Task: estimate the r2SCAN result for Nb$_3$AuC [Cmcm, #63].
Answer: electronic density of states N(E$_F$) with SO coupling 0.68 per eV per atom

Q: What does r2SCAN+U give for CeGdAl$_2$O$_6$ [Imm2, #44]?
A: The average Bader charge of Ce is 2.13 e, the average Bader charge of Gd is 2.16 e, the average Bader charge of Al is 2.59 e and the average Bader charge of O is -1.58 e.

Task: estimate the r2SCAN+rVV10 result for BaBi$_4$O$_6$Br$_2$ [I4/mmm, #139].
Answer: interband contribution to ε$_2$ at 3 eV 1.4 and interband contribution to ε$_2$ at 5 eV 8.3

Q: What does r2SCAN give for VNi$_4$Pt$_4$ [I4/mmm, #139]?
A: The ρλ along the worst axis is 11.2 ×10⁻¹⁶ Ω m² and the transport spin polarisation is 4 %.

Q: What does r2SCAN+rVV10 give for Pb3Te2S [Immm]?
A: The E_above_hull is 37 meV per atom, the atomisation energy per atom is 3.41 eV per atom, the theoretical density is 8.00 g cm⁻³ and the heat of formation with spin-orbit effects included is -0.417 eV per atom.

Q: What does r2SCAN give for TiCr$_2$Mn$_3$ [P4/mmm, #123]?
A: The interband contribution to ε$_2$ at 0.5 eV is 30, the interband contribution to ε$_2$ at 0.75 eV is 23, the interband contribution to ε$_2$ at 1 eV is 17, the interband contribution to ε$_2$ at 1.25 eV is 19, the interband contribution to ε$_2$ at 1.5 eV is 18 and the interband contribution to ε$_2$ at 2 eV is 12.

Task: estimate the r2SCAN+rVV10 result for Na$_2$PbUSe$_4$ [P2/m, #10].
Answer: shortest U–Se bond length 2.80 Å, shortest Na–Se bond length 2.96 Å and shortest Pb–Se bond length 3.02 Å

Task: estimate the r2SCAN shifted to the HSE06 gap result for Li$_2$LaNpF$_8$ [I$\bar{4}$, #82].
Answer: absorption threshold for vertical transitions at α = 1 μm⁻¹ 4.18 eV, theoretical offset of the absorption onset above the band gap 0.10 eV, absorption threshold for vertical transitions at α = 10 μm⁻¹ 6.00 eV, linear absorption coefficient (direct transitions, 589 nm) 0.00 per μm and theoretical maximum power conversion efficiency of a 0.5 μm thick solar cell from direct absorption 0.0 %

Q: What does r2SCAN give for HfNiCuAl [P$\bar{3}$m1, #164]?
A: The absorptive part ε$_2$ of the interband dielectric function averaged from 800 to 2500 nm is 27.

Task: estimate the r2SCAN result for Ba$_2$Au$_3$In$_4$Ge [P$\bar{4}$m2, #115].
Answer: Ge quadrupolar coupling constant C$_Q$ (absolute value) 49.7 MHz and highest ν$_{NQR}$(Ge) 8.29 MHz

Task: estimate the r2SCAN result for Sr$_2$RhNbO$_6$ [R$\bar{3}$, #148].
Answer: average Bader charge of Sr 1.64 e, average Bader charge of Rh 1.45 e, average Bader charge of Nb 2.79 e and average Bader charge of O -1.25 e

Task: estimate the r2SCAN result for the Mössbauer signal from 193Ir nuclei in Ca$_2$Ir$_3$PdGa$_4$ [P$\bar{4}$m2, #115].
Answer: ⟨δ⟩ relative to Ir metal 0.71 mm/s